First-principles data

compound	symmetry	case	theory	result
Sr2RhGa (11-20) surface	R3m	10.7 Å thin film	hybrid DFT (HSE06)	theoretical bandgap 0.00 eV
SnPtGe	F-43m	neutral Ge antisite on the Sn site (Ge_{Sn}), 24-atom simulation cell, with respect to the elemental phases	PET-OMat-S (machine-learned potential)	formation enthalpy 0.17 eV